Computed values

hexagonal AsCs4Hg2P in P-6m2, #187 | TM (remark: doubtful: it includes the strain energy of another functional's geometry) | formation enthalpy: -0.16 eV/atom